Simulation summary

compound, space group, system, theory, remark, volume per atom [Å³/atom]
Ni₂AgIO₆, R3, -, DFT-r2SCAN, not the ground state, 11.5
Ti₂BiKO₆, R3, -, MACE-MPA-0 (machine-learned potential), -, 12.7
MoTa₄Zr, Amm2, "biaxial ε∥ = -3%, (010) plane", CHGNet 0.3.0 (machine-learned potential), -, 18.4
InZnAsSe, R3m, -, DFT-r2SCAN, -, 25.8